First-principles data

## monoclinic As4 Ga5 Sb1 (Cm), substitutional tellurium on the arsenic site (Te_As) (site 3 of 4), 1 in every 12 substituted
MACE-MPA-0 (machine-learned potential) results
energy of substitution: 0.20 eV

## CaCuAlSb2 (P3m1)
MACE-MPA-0 (machine-learned potential) results
enthalpy of formation: -0.39 eV atom⁻¹